- La4NiPt3Si4 (C2), at 0.5 GPa: r2SCAN meta-GGA volume 21.7 Å³ per atom
- Hf₂SnS₄Se₂ (P-3m1), +1.8% shear, axes [0001] and [1-100]: rVV10 energy relative to the unstrained cell 0.178 meV/atom, shear stress 0.129 GPa
- InSBr (C2/m): r2SCAN+D3(BJ) lowest optical phonon at the zone centre (negative if imaginary) 32.77 cm⁻¹
- ordered Cd₀.₅Hg₀.₂₅Zn₀.₂₅S₀.₇₅Se₀.₂₅ (Pm): GGA-PBEsol electron effective mass 0.08 electron masses